Simulation summary

Compound, Case, Functional, Remark, Result
Si–N bond rupture upon H₃PO₄ attack on the silicon nitride model compound Si(NH₂)₂F-NHSiH₃ in aqueous media, "2 additional explicit water molecules, 1 M etchant, associative mechanism", ωB97M-V/SMD//B3LYP-D4, "this method missed its lab check; the change with temperature is unreliable; probably overstates the barrier, as another protonated group would leave first; ωB97M-V's Si-N barriers are far below those from measured etch rates", "overall free-energy barrier ΔG‡ (80 °C, largest climb from the reactants or any earlier minimum) 18.1 kJ/mol; common logarithm of the transition-state theory (TST) rate per bond per second in 1 molar etchant at 80 °C 10.2; overall free-energy barrier ΔG‡ (160 °C, largest climb from the reactants or any earlier minimum) 30.5 kJ/mol; common logarithm of the transition-state theory (TST) rate per bond per second in 1 molar etchant at 160 °C 9.3"
Si–N bond rupture upon H₃PO₄ attack on the silicon nitride model compound Si(NH₂)F₂-NHSiH₃ in aqueous media, "3 additional explicit water molecules, 1 M etchant, associative mechanism", ωB97M-V/SMD//B3LYP-D4, "this method missed its lab check; the change with temperature is unreliable; probably overstates the barrier, as another protonated group would leave first; ωB97M-V's Si-N barriers are far below those from measured etch rates", "overall free-energy barrier ΔG‡ (80 °C, largest climb from the reactants or any earlier minimum) 47.1 kJ/mol; common logarithm of the transition-state theory (TST) rate per bond per second in 1 molar etchant at 80 °C 5.9; overall free-energy barrier ΔG‡ (160 °C, largest climb from the reactants or any earlier minimum) 63.5 kJ/mol; common logarithm of the transition-state theory (TST) rate per bond per second in 1 molar etchant at 160 °C 5.3"
the aqueous oxidation of the Si-Si bond of Si(OH)-Si across the dimer of a nine-atom cage cut from Si(100) and capped with H (a cluster model of silicon) by H2O2, "3 further explicit waters, etchant at 1 mol/L, multistep oxidation", ωB97M-V/SMD//B3LYP-D4, this method missed its lab check; the change with temperature is unreliable, "overall free-energy barrier ΔG‡ (80 °C, largest climb from the reactants or any earlier minimum) 103.9 kJ/mol; common logarithm of the transition-state theory (TST) rate per bond per second in 1 molar etchant at 80 °C -2.5"
the aqueous cleavage of the Ga-As bond of GaCl2(H2O)-AsH2 (a cluster model of GaAs) by HCl, "3 further explicit waters, etchant at 1 mol/L, its parts already together, a path on which the metal first binds the new group", ωB97M-V/SMD//B3LYP-D4, "this method missed its lab check; the change with temperature is unreliable; the metal has fewer neighbors than in many solids, so may react far more easily than its film; the metal may hold too few waters; ωB97M-V's barriers on metals are below measured ones", "overall free-energy barrier ΔG‡ (80 °C, largest climb from the reactants or any earlier minimum) 52.7 kJ/mol; log10 of the per-bond transition state theory rate in s⁻¹ at 80 °C with 1 M preformed etchant complex 5.1"
Cl⁻-mediated splitting of Al(OH)₂(H₂O)-NHAl(OH)₂(H₂O) (AlN model cluster) at its Al–N bond under aqueous conditions, "pathway with the entering group first bound to the metal, at 1 M etchant with 3 more explicit waters", ωB97M-V/SMD//B3LYP-D4, "this method missed its lab check; the change with temperature is unreliable; the metal has fewer neighbors than in many solids, so may react far more easily than its film; the metal may hold too few waters; ωB97M-V's barriers on metals are below measured ones; forms with a further bridge, which can be much lower, were left out", "overall free-energy barrier ΔG‡ (80 °C, largest climb from the reactants or any earlier minimum) 64.9 kJ/mol; common logarithm of the transition-state theory (TST) rate per bond per second in 1 molar etchant at 80 °C 3.3"
Si-Si bond cleavage in Si(SiH₃)₂(OH)-SiH₃ (a cluster model of silicon) by HF₂⁻ in aqueous solution, "3 additional explicit water molecules, 1 M etchant, associative mechanism", ωB97M-V/SMD//B3LYP-D4, "this method missed its lab check; the change with temperature is unreliable; rough, as its top isn't a saddle", "overall free-energy barrier ΔG‡ (80 °C, largest climb from the reactants or any earlier minimum) 84.7 kJ/mol; common logarithm of the transition-state theory (TST) rate per bond per second in 1 molar etchant at 80 °C 0.3"
H₃O⁺-assisted cleavage of the Si-N bond in SiH₃-NHSiH₃ (a model cluster for hydrogen-rich silicon nitride or polysilazane) by aqueous HF, "reactants plus 3 explicit H2O, preformed etchant complex conc. 1 M, associative mechanism", ωB97M-V/SMD//B3LYP-D4, this method missed its lab check; the change with temperature is unreliable; ωB97M-V's Si-N barriers are far below those from measured etch rates, "overall free-energy barrier ΔG‡ (80 °C, largest climb from the reactants or any earlier minimum) 33.2 kJ/mol; log10 of the per-bond transition state theory rate in s⁻¹ at 80 °C with 1 M preformed etchant complex 8.0"
aqueous silicon–hydrogen bond oxidation in the Si(SiH₃)₃–H cluster model of Si with H₂SO₅ as the oxidizer, one-step oxidation by 1 molar preassociated etchant with 3 added explicit waters, ωB97M-V/SMD//B3LYP-D4, "this method missed its lab check; the change with temperature is unreliable; B3LYP-D4 and ωB97M-V disagree, so the saddle may be misplaced; probably too high, as this functional overestimates saddles with a long O-O bond", "overall free-energy barrier ΔG‡ (80 °C, largest climb from the reactants or any earlier minimum) 148.7 kJ/mol; log10 of the per-bond transition state theory rate in s⁻¹ at 80 °C with 1 M preformed etchant complex -9.1; overall free-energy barrier ΔG‡ (130 °C, largest climb from the reactants or any earlier minimum) 157.0 kJ/mol; log10 of the per-bond transition state theory rate in s⁻¹ at 130 °C with 1 M preformed etchant complex -7.4"
"aq. H₂O₂ oxidation of SiH₂(OH)-Ge(SiH₃)₃ (Si-Ge bond, SiGe cluster model)", "3 more waters included explicitly, 1 mol dm⁻³ etchant, oxidation proceeds stepwise", ωB97M-V/SMD//B3LYP-D4, this method missed its lab check; the change with temperature is unreliable; ωB97M-V's barriers for Ge and SiGe are far above those from measured etch rates, "overall free-energy barrier ΔG‡ (80 °C, largest climb from the reactants or any earlier minimum) 104.3 kJ/mol; common logarithm of the transition-state theory (TST) rate per bond per second in 1 molar etchant at 80 °C -2.6"
the aqueous cleavage of the Si-C bond of Si(OSiH3)3-CH3 (a cluster model of a low-k organosilicate) by HF, "3 further explicit waters, etchant at 1 mol/L, direct path with no adduct", ωB97M-V/SMD//B3LYP-D4, this method missed its lab check; the change with temperature is unreliable, "overall free-energy barrier ΔG‡ (80 °C, largest climb from the reactants or any earlier minimum) 186.0 kJ/mol; common logarithm of the transition-state theory (TST) rate per bond per second in 1 molar etchant at 80 °C -14.6"
Si–N bond rupture in the Si(OSiH₃)₃-NHSiH₃ cluster model of silicon oxynitride on acid hydrolysis by H₃O⁺ in aqueous medium, "3 additional explicit water molecules, 1 M etchant, associative mechanism", ωB97M-V/SMD//B3LYP-D4, this method missed its lab check; the change with temperature is unreliable; ωB97M-V's Si-N barriers are far below those from measured etch rates, "overall free-energy barrier ΔG‡ (80 °C, largest climb from the reactants or any earlier minimum) 64.3 kJ/mol; common logarithm of the transition-state theory (TST) rate per bond per second in 1 molar etchant at 80 °C 3.4; overall free-energy barrier ΔG‡ (160 °C, largest climb from the reactants or any earlier minimum) 80.2 kJ/mol; common logarithm of the transition-state theory (TST) rate per bond per second in 1 molar etchant at 160 °C 3.3"
peracetic acid-mediated oxidation of the Si–H bond of Si(GeH₃)₂(OH)-H (a molecular model of SiGe) in water, "3 more waters included explicitly, 1 mol dm⁻³ etchant, oxidation proceeds stepwise", ωB97M-V/SMD//B3LYP-D4, this method missed its lab check; the change with temperature is unreliable, "overall free-energy barrier ΔG‡ (80 °C, largest climb from the reactants or any earlier minimum) 112.0 kJ/mol; common logarithm of the transition-state theory (TST) rate per bond per second in 1 molar etchant at 80 °C -3.7"
reaction in which peracetic acid oxidizes the Si–Ge bond of the SiGe model cluster SiH₂F–GeH₃ in water, "3 more waters included explicitly, 1 mol dm⁻³ etchant, oxidation proceeds stepwise", ωB97M-V/SMD//B3LYP-D4, this method missed its lab check; the change with temperature is unreliable; ωB97M-V's barriers for Ge and SiGe are far above those from measured etch rates, "overall free-energy barrier ΔG‡ (80 °C, largest climb from the reactants or any earlier minimum) 83.3 kJ/mol; common logarithm of the transition-state theory (TST) rate per bond per second in 1 molar etchant at 80 °C 0.6"
aqueous reaction of water with the SiGe model cluster GeHF₂-SiH₃ that breaks the Ge–Si bond, "associative mechanism, in pure water, 3 extra water molecules treated explicitly", ωB97M-V/SMD//B3LYP-D4, this method missed its lab check; the change with temperature is unreliable; ωB97M-V's barriers for Ge and SiGe are far above those from measured etch rates, "overall free-energy barrier ΔG‡ (80 °C, largest climb from the reactants or any earlier minimum) 174.0 kJ/mol; log10(k_Eyring/s⁻¹) per bond at 80 °C in pure water -12.9; overall free-energy barrier ΔG‡ (160 °C, largest climb from the reactants or any earlier minimum) 186.1 kJ/mol; log10(k_Eyring/s⁻¹) per bond at 160 °C in pure water -9.5"
Zr–O bond cleavage in Zr(OH)₃-OZr(OH)₃ (a cluster model of ZrO₂) by OH⁻ in aqueous solution, "with 3 extra water molecules treated explicitly, 1 mol L⁻¹ etchant, via hydrolysis", ωB97M-V/SMD//B3LYP-D4, "this method missed its lab check; the change with temperature is unreliable; the metal has fewer neighbors than in many solids, so may react far more easily than its film; the metal may hold too few waters; ωB97M-V's barriers on metals are below measured ones; forms with a further bridge, which can be much lower, were left out", "overall free-energy barrier ΔG‡ (80 °C, largest climb from the reactants or any earlier minimum) 50.9 kJ/mol; common logarithm of the transition-state theory (TST) rate per bond per second in 1 molar etchant at 80 °C 5.3"
aqueous cleavage of the Si-O bond of Si(OH)3-OH by H2O2 (keeping its O-O bond), "3 additional explicit water molecules, 1 M etchant, associative mechanism", ωB97M-V/SMD//B3LYP-D4, this method missed its lab check; the change with temperature is unreliable, "overall free-energy barrier ΔG‡ (80 °C, largest climb from the reactants or any earlier minimum) 88.7 kJ/mol; common logarithm of the transition-state theory (TST) rate per bond per second in 1 molar etchant at 80 °C -0.3"